Calculated properties

## N2 on Ru(0001) precovered with C5HF6O2 (hfac) at 1.3 per nm², 1.59 nm² cell, hfac: hexafluoroacetylacetonate
optB88-vdW//rev-vdW-DF2 results
remark: the same calculation in rev-vdW-DF2 missed its lab check on clean surfaces
E_ad (negative = bound): -0.80 eV

## amorphous Ga-Zn-O with Ga:Zn = 1:5, Ga atom (bonded to 4 O; 3.07 Å from the defect) at an O vacancy with one H 2.6 Å away (charge -1; as H on metal; the missing O was bonded to 1 Ga and 2 Zn; the metals nearest to the vacant site are Zn at 1.4 Å, Zn at 1.5 Å, Zn at 1.8 Å, Ga at 2.5 Å and Zn at 2.9 Å)
DFT (r2SCAN) results
remark: not checked against measurements; a learned potential made the glass; it may ionize in a larger cell; metals trap two of the electrons, and in HSE06 such forms are almost never as stable as charge +1; without the cell's charged background, about 0.2 eV higher per unit of positive charge; with the core hole its sign may differ
initial-state Ga 1s core-level shift (CLS) from the mean Ga binding energy in the defect-free film: -0.07 eV
initial-state Ga 1s core-level shift (CLS) from the same atom's binding energy in the pristine structure: -0.10 eV

## wurtzite AlN, V_Al-Zr_Al, charge 0, spin 1, about Cs symmetry, nucleus: Al with 4 N at 1.87 to 1.89 Å, 1.87 Å from the atom with the most spin, mean of 2 alike, the higher in isotropic coupling's size of 2 such
r2SCAN on HSE06 geometries results
remark: the isotropic part lacks core polarization
²⁷Al isotropic hyperfine coupling constant: -15.3 MHz
²⁷Al dipolar hyperfine coupling b (A_∥ = a_iso + 2b): 0.44 MHz

## reaction Sc(Me-amd)Cp2* → Sc(Me-amd)(Cp)* + (Cp)* on Sc/Si-terminated ScSi(010) (axes c < a < b), Me-amd: N,N'-dimethylacetamidinate
harmonic transition-state theory on r2SCAN+rVV10//rev-vdW-DF2 results
remark: the same calculation in rev-vdW-DF2 missed its lab check on barriers
log10 k_b (s⁻¹ per site, unit coverages) at 300 °C: 4.6
log10 of the reaction probability per gas-surface collision at 300 °C: 0.0

## the reaction Pt(CH3)3(Cp)* → Pt(CH2)(CH3)2(Cp)* + H* on Si-terminated PtSi(011) (axes b < a < c) precovered with 15.8 Si per nm², 1.58 nm² cell
harmonic transition-state theory on RPBE//rev-vdW-DF2 results
remark: the search may have missed a lower arrangement of the layer; may be too fast, as any rise to the separated fragments isn't counted; the reactant is unbound in this method, so this means little
200 °C forward rate constant, log10(k/s⁻¹): -4.8
300 °C forward rate constant, log10(k/s⁻¹): -1.8
400 °C forward rate constant, log10(k/s⁻¹): 0.4

## Si-O bond breaking by aqueous F⁻/NH4⁺ etchant in the Si(CH3)(OH)2-OSi(OH)3 cluster model of low-k carbon-doped oxide, with 3 extra water molecules treated explicitly, 1 mol L⁻¹ preassembled etchant, via an associative pathway
ωB97M-V/C-PCM//B3LYP-D4 results
remark: this method missed its lab check; the change with temperature is unreliable
base-10 logarithm of the per-bond Eyring rate in s⁻¹ at 80 °C and a pre-associated etchant concentration of 1 mol L⁻¹: 2.5

## hydroxylated hexagonal La2O3(0001) (10.0 OH/nm²), surface O atom (bonded to H and 2 La, and to Zr of the adsorbate; donating an H bond to O; level with the adsorbate-free surface's top heavy atom; one of 2 alike) beside the adsorbed product of the step O-H* + ZrCl4 → O-ZrCl3* + HCl, at a coverage of 0.83/nm²
r2SCAN ΔSCF on r2SCAN+rVV10 geometries results
remark: its lab check passed, but had no case like this; one of several forms of this termination; the surface is metastable, as it has a lower form; the product may have lower forms; a little less sure, as it converged slowly
binding energy E_b of the oxygen 1s level with respect to the vacuum level of the surface without adsorbates (calibrated to one measured line): 534.65 eV

## alpha-Si3N4, C_Si, substitutional on Wyckoff letter c (multiplicity 6), nitrogen coordination number 4, mean neighbour distance 1.74 Å
DD-RSH-CAM results
max. stable charge state q: 1 e
lowest stable charge state: -2 e